Simulation summary

Crystal	Space group	System	Functional	Remark	Result
intermediate in the aqueous oxidation of the Si-H bond of Si(OH)F2-H by HO2⁻	-	3 further explicit waters, etchant at 1 mol/L, multistep oxidation; at this point: adduct	B3LYP-D4/C-PCM	-	Si–H distance to the leaving group 1.487 angstrom
α-cristobalite SiO2 (101) with silanol number αOH = 4.9 nm⁻² (single silanols)	-	C atom (in C2H5Cl3Ta; bonded to 2 H, C and Ta) of the adsorbed product of the step O-TaCl4* + BEt3 → O-TaEtCl3* + BEt2Cl (earlier: TaCl5 binds at O-H and loses Cl as HCl), at a coverage of 0.61/nm²	r²SCAN+rVV10	the product may have lower forms	r(C-H) 1.10 angstrom; length of the C–C bond 1.53 angstrom; r(C-Ta) 2.12 angstrom; vertical offset Δz from the highest non-H atom of the pre-adsorption surface 2.6 angstrom
underdense amorphous InGaZnO4 of density 4.75 g/cm³	-	Zn atom (bonded to 4 O; 2.90 Å from the defect) at interstitial H (charge +1; as a hydroxyl; nearest metals Zn at 2.4 Å, In at 2.5 Å, Zn at 2.8 Å, Zn at 2.9 Å and Ga at 3.2 Å)	r²SCAN	not checked against measurements; a learned potential made the glass; includes a lasting rearrangement of the glass; without the cell's charged background, about 0.2 eV higher per unit of positive charge; with the core hole its sign may differ	initial-state chemical shift of the Zn 1s binding energy from its mean in the defect-free film -0.34 eV; initial-state chemical shift of the Zn 1s XPS binding energy from the same atom's defect-free value -0.14 eV
Si(111):H (1 H per topmost Si)	-	ordered monolayer of the alkyne C10H18 (Si-H* + R-C≡CH → Si-CH=CHR*, R = octyl), molecular coverage 5.21 nm⁻², 2 per periodic cell	BEEF-vdW on rev-vdW-DF2 geometries	this kind of calculation missed its lab check; such changes were mostly too negative	change in work function after coating, taken as the vacuum-level step with band bending neglected -1.15 eV
amorphous indium gallium zinc oxide with an atomic ratio of In:Ga:Zn = 2:1:2	-	O atom (of a hydroxyl; neighbours Zn at 2.11 Å (which has 4 O), In at 2.28 Å (5 O), In at 2.46 Å (5 O); H at 0.985 Å; 0.99 Å from the defect) at an O vacancy holding two H (charge +2; as one H on metal and a hydroxyl; the missing O was bonded to 1 In, 1 Ga and 2 Zn; nearest metals Zn at 1.8 Å, Zn at 2.0 Å, Ga at 2.2 Å, In at 2.9 Å and Zn at 3.3 Å)	HSE06 ΔSCF on r²SCAN geometries	a learned potential made the glass; without the cell's charged background, about 0.2 eV higher per unit of positive charge	core-electron binding energy shift ΔCEBE of O 1s from the O mean in the defect-free film 1.22 eV
amorphous In-Ga-Zn oxide (In:Ga:Zn = 3:1:1)	-	O atom (of a hydroxyl; neighbours Ga at 2.03 Å (which has 6 O), In at 2.18 Å (4 O), In at 2.22 Å (6 O); H at 0.971 Å; 0.97 Å from the defect) at interstitial H (charge -1; as a hydroxyl; nearest metals Ga at 2.3 Å, In at 2.5 Å, In at 2.5 Å, In at 2.8 Å and Ga at 2.9 Å)	HSE06 on r²SCAN geometries	such values missed their lab check; a learned potential made the glass; it may ionize in a larger cell; metals trap two of the electrons, and in HSE06 such forms are almost never as stable as charge +1; includes a lasting rearrangement of the glass	¹⁷O QCC (C_Q) -5.69 MHz; asymmetry parameter η of the electric field gradient tensor 0.34
gas-phase ion-pair formation e⁻ + SiMe2(iBu) → SiMe2⁻ + iBu⁺ (rearranged) + e⁻	-	-	r²SCAN-D4//ωB97X-D3(BJ)	not checked against measurements	thermochemical onset at 0 K 8.47 eV
reaction Rh(acac)3* → Rh(CH3C(O)CHC(CH2)O)(acac)2* + H* on Rh(111) precovered with 5.1 H per nm²	-	1.57 nm² cell, acac: acetylacetonate	harmonic transition-state theory on r²SCAN+rVV10//rev-vdW-DF2	the same calculation in rev-vdW-DF2 missed its lab check on clean surfaces' barriers; the slab's lower magnetic state isn't used; may be too fast, as any rise to the separated fragments isn't counted	log10 k_fwd (s⁻¹) at 200 °C 9.8; log10 k_fwd (s⁻¹) at 300 °C 10.3; log10 k_fwd (s⁻¹) at 400 °C 10.6
amorphous indium gallium zinc oxide with an atomic ratio of In:Ga:Zn = 10:1:1	-	Ga atom (bonded to 5 O at 1.85 to 2.09 Å), defect-free, melt-quenched sample 4	HSE06 on r²SCAN geometries	such values missed their lab check; a learned potential made the glass	gallium-71 quadrupolar coupling C_Q 11.7 MHz
gaseous CoI	-	name: cobalt monoiodide	ωB97X-D3(BJ)	-	R_Co–I 2.402 angstrom
NiSi2	Fm-3m	Pt on Ni's site	GGA-PBEsol	not checked against measurements	relaxation volume 9.0 Å³; biaxial strain coefficient of the formation energy, (001) plane, tensile strain positive -52 meV/%; formation energy change per unit tensile strain under [100] uniaxial stress -15 meV/%
(Li, B)-codoped w-ZnO with Li on 25% and B on 25% of cation sites	-	stress-free, Zn24Li12B12O48 SQS supercell, one configuration	GGA-PBEsol	not checked against measurements	stiffened longitudinal acoustic velocity along c 5.29 km/s
amorphous In-Ga-Zn oxide (In:Ga:Zn = 2:1:1)	-	O atom (bonded to 2 In and 2 Ga; 3.09 Å from the defect) at an O vacancy (charge 0; the missing O was bonded to 3 In and 1 Zn; nearest metals In at 1.8 Å, In at 2.0 Å, Zn at 2.1 Å, In at 2.6 Å and Ga at 3.3 Å)	HSE06 on r²SCAN geometries	such values missed their lab check; a learned potential made the glass	¹⁷O QCC (C_Q) -3.32 MHz
gaseous CuF(OH)	-	name: fluoro(hydroxo)copper	binary-encounter-Bethe (BEB) theory on Hartree-Fock orbitals with an ωB97M-V threshold	not checked against measurements; Hartree-Fock's electronic state may differ from DFT's	total electron-impact ionization cross section at 12 eV 0.0363 Å²; total electron-impact ionization cross section at 15 eV 0.276 Å²; total electron-impact ionization cross section at 20 eV 1.11 Å²; total electron-impact ionization cross section at 30 eV 2.72 Å²; total electron-impact ionization cross section at 50 eV 4.45 Å²; total electron-impact ionization cross section at 70 eV 5.18 Å²
gaseous AlMe2Et	-	name: ethyldimethylaluminium	ωB97X-D3(BJ)	-	center-to-ligand d_min(Al–C) 1.956 angstrom; largest Al–C separation between centre and ligand 1.961 angstrom; smallest C–Al–C bond angle 119 degrees; largest C–Al–C bond angle 120 degrees
e + Hf(SiCl3)Cl3 → SiCl3 + HfCl3+ + 2e (dissociative ionization, gas phase)	-	-	r²SCAN-D4//ωB97X-D3(BJ)	not checked against measurements	thermochemical onset at 0 K 10.36 eV
HfAl2O5 (amorphous)	-	reaction Al-O + HF → Al-F + H-O of one molecule with one Al-O bond, at one 1.88 Å bond picked for a low product, with the attacked Al bonded to 6 O, and the leaving O to 3 Al at angles of 89° and 120° to the bond, in the product	r²SCAN+rVV10	a learned potential made the glass; other bonds change too; the molecule falls apart with no barrier	Bader atomic charge Q of the attacked aluminum centre 2.50 e; net Bader charge on the departing O -1.51 e; Bader charge of the fluorine from the molecule -0.91 e; net Bader charge on the transferring H 0.65 e
gaseous GeFCl⁻	-	doublet, anion of: chlorofluorogermylene	ωB97X-D3(BJ)	-	zero-point energy 0.063 eV
cyclo[CH(SiH)CHCHCHCH]* on Si-terminated NbSi2(10-12)	-	-	r²SCAN+rVV10//rev-vdW-DF2	the same calculation in rev-vdW-DF2 missed its lab check	ΔE_form with SiH4, CH4 and H2 gases as the energy reference 5.19 eV
interstitial hydrogen in amorphous indium gallium zinc oxide (In:Ga:Zn = 2:3:1)	-	number of atoms: 174, sample index: 2, Fermi level: CBM, reference: ½H2	r²SCAN	a learned potential made the glass; not checked against measurements; includes a lasting rearrangement of the glass	lowest formation energy over all sites for a hydroxyl next to two trapped electrons at charge -1 0.14 eV
atomic tantalum on the aluminum-terminated (110) facet of the CuAl2 θ phase (one adatom per cell)	-	cut with its top layer 1.35 Å above the next (Al) layer, termination variant 1, 163 Å² surface cell	r²SCAN + Boltzmann transport	this method missed its lab check on pure metals	complement of the specularity parameter, 1 - p (0 for specular scattering) 0.617; Δρ·d per surface, thick-film limit, averaged over current directions 8.08 μΩ cm nm; thickness-normalised excess resistivity Δρ·d for one surface of a thick film, current in the [001] direction 6.99 μΩ cm nm; thickness-normalised excess resistivity Δρ·d for one surface of a thick film, current in the [1-10] direction 9.18 μΩ cm nm; σd (diffuse scattering, per defect) 37.6 Å²; ρt (defective) − ρt (clean), scaled to an areal defect density of 1 nm⁻² 4.92 μΩ cm nm
single-layer In2S3 with an α-In2Se3-type structure	-	in a form with sixfold metals and the middle anion moved along a lattice vector, on the polar form's lattice	r²SCAN	not checked against measurements	total-energy difference E − E(polar) 20.30 meV per 5-atom cell
the gas-phase reaction Sr(thd)2 → Sr(thd) + thd	-	thd: 2,2,6,6-tetramethyl-3,5-heptanedionato	PBE0-D3(BJ)	not checked against measurements	BDE_298 483.8 kJ/mol; entropy of reaction, ΔS_rxn (T = 298 K, P = 1 bar) 221 J/(mol K)
reaction Co(iPr-amd)* + O* → Co(CH3CH(CH2)NC(CH3)NCH(CH3)CH3)* + OH* on Co(0001)	-	iPr-amd: N,N'-diisopropylacetamidinate	harmonic transition-state theory on optB88-vdW//rev-vdW-DF2	the same calculation in rev-vdW-DF2 missed its lab check on barriers	log10 of the forward rate constant in s⁻¹ at 200 °C, per site at unit coverages -3.3; log10 of the forward rate constant in s⁻¹ at 300 °C, per site at unit coverages -0.5; log10 of the forward rate constant in s⁻¹ at 400 °C, per site at unit coverages 1.4; 300 °C reverse rate constant per site at unit coverages, log10(k/s⁻¹) 2.3
monoclinic Hf0.5Zr0.5O2, space group P21/c, doped with strontium (9.38% of cation sites) and containing 4.69% compensating oxygen vacancies	-	stress-free, Zr15Hf14Sr3O61 SQS supercell, one configuration	DFT-LDA	-	average clamped static dielectric constant 19.1; smallest principal value of εr^S (static) 16.6; intermediate principal static dielectric constant (strain-clamped) 19.8; maximum principal static dielectric constant, strain-clamped 21.1
gas-phase ion-pair formation e⁻ + ZrCpH2 → ZrH2⁺ + Cp⁻ + e⁻	-	-	ωB97M-V//ωB97X-D3(BJ)	not checked against measurements	thermochemical onset at 0 K 9.80 eV
unsupported (100) slab of rutile SnO2 (space group P42/mnm) containing 6 cation layers	-	biaxial strain ε = -2%, bare surfaces	one-shot HSE06 on r²SCAN+rVV10 orbitals and geometries	not checked against measurements	specific surface energy (mean of both faces, relative to the equally strained crystal) 1.3 J/m²; energy relative to the bulk rutile (P42/mnm) phase without strain 420.1 meV per cation; energy of the equally strained crystal that it was cut from relative to the bulk rutile (P42/mnm) phase without strain 22.6 meV per cation
bare Mo(110)	-	C atom (in C8H13Pt; bonded to H and 2 C, and to 2 Mo of the surface) of the adsorbed product of the step Pt(MeCp)Me3 → Pt(MeCp)Me2* + Me*, coverage 0.89 per nm²	PBEsol ΔSCF on r²SCAN+rVV10 geometries	not checked against measurements; the product may have lower forms	core-level C 1s binding-energy shift (relative to C bonded to H, 2 C and Pt in gaseous Pt(MeCp)Me3, 1.43, 1.43 and 2.33 Å from its heavy neighbours, after adding the adsorbate-free surface's work function) -1.04 eV
Mo(C6H6)2 adsorbed on bare β-Mo2N(001)	-	coverage 0.69 per nm², intact	r²SCAN+rVV10	partly dissociated, with a bond stretched by over 18%; the surface is metastable, as it has a lower form	slab deformation energy 1.37 eV; ΔE_def of the adsorbate 7.74 eV; adsorbate-surface interaction energy E_int at the adsorbed geometry -13.00 eV; nonlocal dispersion contribution to the adsorption energy -1.34 eV
the gas-phase reaction HfCp2Cl2 + SiH(OSiH3)3 → Hf(Si(OSiH3)3)CpCl2 + CpH	-	second reactant: a molecular model of a hydride; surface modeled: silica	transition-state theory with Eckart tunneling on ωB97M-V//ωB97X-D3(BJ)	not checked against measurements	log10(k∞/cm³ molecule⁻¹ s⁻¹) at 100 °C -50.7; log10(k∞/cm³ molecule⁻¹ s⁻¹) at 200 °C -43.5; log10(k∞/cm³ molecule⁻¹ s⁻¹) at 300 °C -38.7; log10(k∞/cm³ molecule⁻¹ s⁻¹) at 400 °C -35.4
HfSiO4 (amorphous)	-	reaction Hf-O + NH3 → Hf-NH2 + H-O of one molecule with one Hf-O bond, at a typical 2.16 Å bond making Hf–O–Hf angles of 90° and 147°, target Hf bonded to 7 O, leaving O to 3 Hf	PBE0-D3(BJ) on r²SCAN+rVV10 geometries	a learned potential made the glass; the attacked bond doesn't fully break	theoretical E_LUMO − E_HOMO at Γ for the TS cell 6.06 eV; theoretical Γ–Γ gap of the periodic cell in the product configuration 6.73 eV
Ni(acac)2/SiH3Cl thermal ALD process for NiSi on NiSi(111) with mixed Ni/Si termination	-	doses: 10 Pa for 2 s then 100 Pa for 10 s, with 5 s purges, acac: acetylacetonate	a mean-field microkinetic model on r²SCAN+rVV10//rev-vdW-DF2 (worse than guessing on published processes)	this model missed its lab check; growth from the precursor alone may be false; the model has no sink for the precursor's carbon, so any that stays limits growth; some by-products' volatility is assumed; saturation is unsure, as dense layers rebuild the surface; no growth of NiSi, with solid SiO2 favoured; that may be false, as this functional puts deposition too far uphill	net Ni gain per ALD cycle at a substrate temperature of 100 °C 0.00 atoms/nm²; net Si gain per ALD cycle at a substrate temperature of 100 °C 0.00 atoms/nm²